First-principles data

amorphous-phase Ir₇₂Ta₁₈N₁₀ (melt-quench model) was studied in DFT (PBEsol) (remark: a learned potential made the glass), where its minimum N–N nearest-neighbour separation equals 2.51 Å, its N–Ta distance of closest approach equals 1.97 Å, its N–Ir distance of closest approach equals 1.96 Å, its minimum Ta–Ta nearest-neighbour separation equals 3.03 Å, its Ta–Ir distance of closest approach equals 2.48 Å and its minimum Ir–Ir nearest-neighbour separation equals 2.46 Å.
polar orthorhombic (Pca21) ZrO2 with La on 6.25% of the cation sites and Ta on 6.25% of the cation sites ((001) film at +2% biaxial strain, one quasi-random Zr28La2Ta2O64 cell, uniform polarization reversal with the polar and spacer layers swapping roles) was studied in r2SCAN+rVV10 (remark: not checked against measurements; the path passes a structure below both polar states; the band's highest image may be no saddle), where its energy barrier for polarization reversal equals 17.6 meV per formula unit.
A surface Cu atom (bonded to 9 Cu, and to N of the adsorbate; 0.2 Å above the adsorbate-free surface's top heavy atom; one of 2 alike) beside intact adsorbed SiMe(NMe2)3 on bare Cu(111) (coverage 1.14 per nm²) was studied in RPBE ΔSCF on r2SCAN+rVV10 geometries (remark: its lab check passed, but had no case like this), where its Cu 2p3/2 core-level binding energy relative to EF (calibrated against one experimental peak) equals 932.44 eV and its ΔBE(Cu 2p3/2) vs. the substrate peak equals -0.37 eV.
Within TASK, an O vacancy with added H near the interface of amorphous ZrO2 on amorphous Al2O3 (0.9 Å into the amorphous Al2O3 from interface 1) (remark: one site in one model; the passivant doesn't stay bonded at the defect; a nearby site is lower; a lower state of another sort isn't counted; includes a wider rearrangement of the stack; its depth differs with its charge; the same calculation in HSE06 missed its lab check) is found to have an Et − Ev (+3/+1), a-ZrO₂ of 2.15 eV.
Within HSE06-D3(BJ)//r2SCAN+rVV10, the reaction O-H* + (O)2GaMe* → (O)3Ga* + CH4 (later ligand exchange; following O-H* + GaMe3 → O-GaMe2* + CH4 and then O-H* + O-GaMe2* → (O)2GaMe* + CH4; the grafted Ga is bonded to three O of the surface) on hydroxylated HfO₂(001) of the monoclinic phase, with 7.6 bridging OH groups per nm² (slab area 1.06 nm² per cell) is found to have a computed band gap of the thin slab before the reaction step (surface states included) of 5.86 eV, an E_HOMO − E_vac of the slab before the reaction step of -7.63 eV, a slab ε_LUMO referenced to the vacuum level (before reaction) of -1.77 eV and a computed thin-slab band gap with surface states for the activated complex of 5.24 eV.
Within DFT (PBEsol), the band of the skeletal bend at N bonded to two C and Hf (mixed with the skeletal bend at Hf bonded to three N and Si; the 2nd highest in wavenumber of 3 such; one mode per cell) at the reacting site after the step Si-H* + Hf(NEt2)4 → Si-Hf(NEt2)3* + HNEt2 on H-terminated Si(100)-(2×1) (one H per dimer atom) (supercell cross-section 1.2 nm²) (remark: not checked against measurements; the product may have lower forms) is found to have an IR intensity per cell from the dynamic dipole normal to the surface of 2.6 km/mol.
Within r2SCAN meta-GGA, Mg on Ga's site next to a vacancy of P in zinc-blende GaP [F-43m] (charge 0) (remark: such values missed their lab check, which had only other elements; one k-point can split like atoms by about 0.3 eV) is found to have an initial-state EB(defective) − EB(pristine) for P 2p, averaged over 2 atoms 4.0 Å from the defect center of 0.22 eV, an initial-state EB(defective) − EB(pristine) for Ga 2p, averaged over 2 atoms 4.1 Å from the defect center of -0.21 eV, an initial-state EB(defective) − EB(pristine) for P 2p, averaged over 2 atoms 4.6 Å from the defect center of 0.10 eV and an initial-state P 2p BE shift vs. pristine bulk (one atom, 4.7 Å from defect center) of 0.25 eV.
Within HSE06 ΔSCF on r2SCAN+rVV10 geometries, a surface Si atom (bonded to 4 N; 0.6 Å below the adsorbate-free surface's top heavy atom; one of 3 alike) beside intact adsorbed HNMe2 on bare (10-10) face of beta-Si₃N₄ (0.76 nm⁻² coverage) (remark: its lab check passed, but had no case like this; a bond of the surface opens) is found to have a Si 2p3/2 BE (vs. E_vac of the adsorbate-free surface, one-point calibration to experiment) of 108.38 eV and a ΔBE(Si 2p3/2) vs. the substrate peak of 0.94 eV.
Within optB88-vdW on rev-vdW-DF2 geometries, an ordered monolayer of the carboxylic acid C11H5F17O2 (R-COOH → RCOO* + ½ H2, R = 1H,1H,2H,2H-perfluorodecyl) on bare Al(111) (2.42 molecules per nm², 1 per cell) (remark: not checked against measurements; noisy by about 0.05 eV) is found to have a work function of the surface without the monolayer of 4.21 eV.
Hf on Zr's site next to N on O's site in monoclinic ZrO2 [P21/c] (charge +2, spin 1/2, on the O site with 3 Zr at a mean 2.09 Å, about C1 symmetry, nucleus: O with 1 N at 1.38 Å and 3 Zr at 2.29 to 2.31 Å, 1.38 Å from the atom with the most spin) was studied in HSE06 hybrid DFT, where its ¹⁷O A_iso equals -13.4 MHz, its anisotropic part b of the ¹⁷O hyperfine interaction (A∥ = a_iso + 2b) equals -23.3 MHz, its electric quadrupole interaction constant eQV_zz/h of O-17 equals -11.5 MHz, its asymmetry parameter of the electric-field-gradient (EFG) tensor equals 0.48, its site spin magnetisation (Voronoi-cell integration) equals 0.126 electrons and its PAW-sphere s spin population of the atom equals 0.002 electrons.
N on O's site in ZrSiO4 [I41/amd] (charge +2, spin 1/2, about C1 symmetry, nucleus: N with 1 O at 1.40 Å, 1 Si at 1.83 Å and 1 Zr at 2.21 Å, part of the defect and with the most spin) was studied in r2SCAN on HSE06 geometries (remark: a lower, rearranged state exists), where its CQ(¹⁴N) equals -6.47 MHz and its site spin magnetisation (Voronoi-cell integration) equals 0.777 electrons.
Sb_Mo in moly disilicide [#139] was studied in RPBE on r2SCAN geometries (remark: not checked against measurements; may not be converged with the cell's size), where its solution energy of Sb relative to bulk Sb and bulk Mo equals 6.84 eV.
An O atom (bonded to 4 In; 3.22 Å from the defect) at an O vacancy holding one H (charge -1; as H on metal; the missing O was bonded to 2 In, 1 Ga and 1 Zn; nearest metals Ga at 2.1 Å, In at 2.1 Å, Zn at 2.5 Å, In at 2.5 Å and In at 3.6 Å) in amorphous multicomponent oxide with In, Ga and Zn cations in a mole ratio of 3:2:1 was studied in r2SCAN meta-GGA (remark: not checked against measurements; a learned potential made the glass; metals trap two of the electrons, and in HSE06 such forms are almost never as stable as charge +1; includes a lasting rearrangement of the glass; without the cell's charged background, about 0.2 eV higher per unit of positive charge; with the core hole its sign may differ), where its O 1s binding energy shift without final-state effects, relative to the O average in the defect-free film equals -0.59 eV and its O 1s binding energy shift in the initial-state approximation, relative to the same atom without the defect equals -0.13 eV.
Within LAK on r2SCAN geometries, an H atom (neighbours Ga at 1.57 Å (which has 4 O); nearest O at 2.60 and 2.63 Å) at an O vacancy holding two H (charge +2; as one H on metal and a hydroxyl; the missing O was bonded to 3 Ga; nearest metals Ga at 1.8 Å, Ga at 2.3 Å, Ga at 2.7 Å, Ga at 3.0 Å and Ga at 3.0 Å) in non-crystalline In-Ga oxide of metal composition In:Ga = 1:2 (remark: such values missed their lab check, which had only other elements; a learned potential made the glass) is found to have a nuclear quadrupole coupling constant C_Q of ²H of 0.076 MHz and an EFG tensor asymmetry of 0.09.
SiH₃CH₃ adsorbed on the Si-terminated (111) face of NiSi₂ after preadsorption of 7.8 CO species per nm² (cell cross-section 1.15 nm^2) was studied in rev-vdW-DF2 (remark: an adsorbed state may be short-lived; the layer has a lower arrangement that the search missed; the layer is metastable), where its q_Bader(ads) equals 0.02 e, its ΔΦ (after minus before adsorption) equals -0.12 eV and its upper end of the adsorbate's harmonic vibrational spectrum equals 3036 cm⁻¹.
Within r2SCAN meta-GGA, PtAl2 [Fm-3m] (fluorite-type structure, under a constant hydrostatic pressure of 4 GPa, in shear on (001) along [110], other stresses relaxed, stress and strain counted from the hydrostatic state) is found to have a normal strain εn across the shear plane at γ = 1.4% of 0.0 %, a normal strain εn across the shear plane at γ = 3.5% of -0.1 % and a normal strain εn across the shear plane at γ = 7% of -0.5 %.
An O atom (neighbours Ga at 1.87 Å (which has 4 O), Ga at 1.92 Å (4 O), Zn at 2.00 Å (4 O); 1.8 Å from the defect) at an O vacancy (charge +2; the missing O was bonded to 1 In, 1 Ga and 2 Zn; nearest metals Zn at 2.2 Å, Ga at 2.3 Å, Zn at 2.4 Å, In at 2.6 Å and Zn at 3.4 Å) in amorphous multicomponent oxide with In, Ga and Zn cations in a mole ratio of 2:1:3 was studied in HSE06 on r2SCAN geometries (remark: such values missed their lab check; a learned potential made the glass; the sign means little, as η is near 1), where its ¹⁷O quadrupolar coupling constant C_Q equals 3.07 MHz and its EFG tensor asymmetry equals 0.85.
A surface O atom (bonded to H and 2 Sn; level with the adsorbate-free surface's top heavy atom) beside reacted acetylacetone (enol) (split into C5H7O2 (on Sn) and H (on O)) on bare rutile-phase SnO₂ (110) substrate (0.78 nm⁻² coverage) was studied in r2SCAN+rVV10 (remark: other products may be lower), where its bond distance R(O–H) equals 0.97 Å, its length of the shortest oxygen–tin bond equals 2.12 Å and its longest O–Sn bond length equals 2.13 Å.
The band of the Si-O stretch of OH bonded to Si (mixed with the bend of OH bonded to Si; motion of the slab's own bonds; 6 modes per cell) at the reacting site before the step O-H* + SiMe3(NC4H8) → O-SiMe2(NC4H8)* + CH4 on (101)-oriented alpha-cristobalite SiO₂ with 4.9 Q3 Si-OH surface sites per nm² (supercell cross-section 1.6 nm²) was studied in r2SCAN+rVV10, where its mean bond length ⟨r⟩ of the stretching bonds equals 1.630 Å, its axial component of the bond's Cartesian interatomic force constant equals 26.3 eV/Å² and its contribution of the assigned motion to the band equals 55 %.
CH₂CCH(a) → CH₂C(a) + CH(a) at the Al-terminated Ni₂Al₃(10-11) surface was studied in optB88-vdW//rev-vdW-DF2 (remark: the same calculation in rev-vdW-DF2 missed its lab check; a much lower path may exist), where its activation energy (Ea) relative to the adsorbed reactant state equals 2.00 eV.
Within r2SCAN meta-GGA, monolayer SnSe (SnS type) (at +2% strain along the armchair axis with the other axis held, in a form that is relaxed from a start with the two planes slid opposite ways, and the metals close together between the chalcogens, on the polar form's lattice) (remark: not checked against measurements) is found to have an energy relative to the polar phase of 144.40 meV per 4-atom cell.
Within r2SCAN meta-GGA, an In atom (bonded to 5 O; 3.69 Å from the defect) at an O vacancy holding one H (charge +1; as H on metal; the missing O was bonded to 4 Zn; nearest metals Zn at 1.9 Å, Zn at 2.0 Å, Zn at 2.1 Å, Zn at 2.1 Å and Zn at 3.5 Å) in non-crystalline In-Zn oxide of metal composition In:Zn = 1:5 (remark: not checked against measurements; a learned potential made the glass; without the cell's charged background, about 0.2 eV higher per unit of positive charge; with the core hole its sign may differ) is found to have an In 1s binding energy shift without final-state effects, relative to the In average in the defect-free film of 0.16 eV and an In 1s binding energy shift in the initial-state approximation, relative to the same atom without the defect of 0.13 eV.
Within RPBE, diffusive transport of silver along the Cu(111)/TiN(111) coincidence interface (TiN terminated by N) (4:3 surface unit cells, twist angle 30°, in-plane strain in TiN of -2.4% and -2.4%) (remark: the same calculation in r2SCAN missed its lab check; an idealized interface) is found to have a segregation energy from the Cu lattice interior, most stable bulk site as reference (negative = stable segregation) of -0.07 eV.
Within LAK ΔSCF on r2SCAN geometries, a Ga atom (neighbours O at 1.85, 1.92, 1.94 and 2.00 Å; H at 1.70 Å; nearest metal Ga at 2.90 Å; 1.7 Å from the defect) at interstitial H (charge -1; as H on metal; nearest metals Ga at 1.7 Å, Zn at 1.8 Å, Ga at 2.7 Å, Ga at 3.1 Å and In at 3.2 Å) in amorphous multicomponent oxide with In, Ga and Zn cations in a mole ratio of 2:3:1 (remark: not checked against measurements; a learned potential made the glass; usually not the lowest form at this charge; without the cell's charged background, about 0.2 eV higher per unit of positive charge) is found to have a Ga 2p binding energy relative to the average for gallium in the defect-free film of -0.11 eV.
Within optB88-vdW//rev-vdW-DF2, the elementary step Pt(CH₃)₂(CO)₂* → Pt(CH₂)(CH₃)(CO)₂* + H* on the Cl-precovered (5.7 per nm²) Si-terminated PtSi(011) surface, axes b < a < c (cell cross-section 1.58 nm^2) (remark: the same calculation in rev-vdW-DF2 missed its lab check on clean surfaces' barriers; the surface itself rearranges; it binds differently on the clean surface) is found to have a TS energy shift, covered minus clean surface, gas-referenced of 1.80 eV.
Within HSE06 hybrid DFT, a complex of vanadium replacing silicon and scandium replacing silicon in 4H-carborundum (4H polytype, charge -1, spin 1/2, on the quasi-cubic site of Si and the quasi-cubic site of Si, about C1 symmetry, nucleus: Sc with 4 C at 2.10 to 2.14 Å, part of the defect, 3.09 Å from the atom with the most spin) (remark: not checked against measurements) is found to have an e²qQ/h of ⁴⁵Sc of -7.80 MHz and an asymmetry parameter of the electric-field-gradient (EFG) tensor of 0.32.
Within r2SCAN meta-GGA, B in fcc Rh: grain-boundary diffusion, Σ9 (221)[1-10] symmetric tilt (remark: this method missed its lab check) is found to have a boron interstitial migration energy in the [1-10] direction of 0.37 eV and a boron interstitial migration energy in the [11-4] direction of 2.43 eV.
In the lab, GaAs (F-43m) shows a defect level above the valence band of 0.238 eV (for Ag, acceptor, substitutional on Ga site, luminescence). Ag_Ga in zinc-blende gallium monoarsenide (most stable geometry for each charge state) was studied in HSE06 hybrid DFT, where its trap level Et − Ev (−1/0) equals 0.27 eV, its pressure coefficient of the (0/-1) charge transition level with respect to the valence band edge equals 1 meV/GPa and its pressure coefficient of EC − ε(0/-1) equals 116 meV/GPa.
The reaction Si-O + NH3 → Si-NH2 + H-O of one molecule with one Si-O bond in HfSiO₄ in the amorphous state (attack on Si bonded to 4 O, cleaving one typical 1.62 Å bond to O that bridges 2 Si at 133°) was studied in transition-state theory on r2SCAN+rVV10 (remark: not checked against measurements; a learned potential made the glass; other bonds change too; may be several orders of magnitude too high; the search is unsure in glasses with a metal; a higher saddle may lie on the way; the search may have missed a lower form; no tunnelling or back reaction), where its log₁₀ of the pseudo-first-order rate constant per bond in s⁻¹, in equilibrium with gas at 1 bar and 25 °C equals -11.4.
Au_C in carbon [#227] (charge -1, spin 1, about C3v symmetry, nucleus: C with 3 C at 1.47 to 1.50 Å and 1 Au at 1.91 Å, 1.91 Å from the atom with the most spin, mean of 3 alike) was studied in PBEsol on HSE06 geometries, where its carbon-13 contact hyperfine coupling equals 12.4 MHz, its anisotropic ¹³C HFC A_aniso (A∥ = A_iso + 2A_aniso) equals 17.3 MHz and its site spin magnetisation (Voronoi-cell integration) equals 0.286 electrons.
A Si atom (bonded to 2 O at 1.65 to 1.74 Å, 1 Hf at 2.60 Å and 1 Zr at 2.76 Å; 1.0 Å from the defect's centre; 0.1 Å into the amorphous SiO2 from the interface) at an O vacancy (charge -2; 0.4 Å into the orthorhombic Hf0.5Zr0.5O2 from the interface) in a stack of (100)-oriented orthorhombic Hf₀.₅Zr₀.₅O₂ on amorphous SiO₂ was studied in r2SCAN ΔSCF on HSE06 geometries (remark: atoms' shifts narrowly missed their lab check; one small model of the interface; the alloy is an ordered stand-in; the frozen core made Si's shifts 12% too large in test molecules), where its core-level shift (CLS) of Si 2p from its mean binding energy inside the pristine (defect-free) amorphous SiO₂ equals -4.28 eV.
Within r2SCAN meta-GGA, an O atom (bonded to 3 Ga; to 2 Ga and 1 Zn without the defect; 2.23 Å from the defect) at an O vacancy holding two H (charge 0; as two H on metals; the missing O was bonded to 3 Ga; nearest metals Ga at 1.7 Å, Ga at 1.9 Å, Ga at 2.1 Å, Zn at 2.9 Å and Ga at 3.0 Å) in amorphous Ga-Zn oxide (Ga:Zn = 5:1) (remark: such values missed their lab check; a learned potential made the glass) is found to have a ¹⁷O quadrupolar coupling constant C_Q of 6.18 MHz and an EFG tensor asymmetry of 0.39.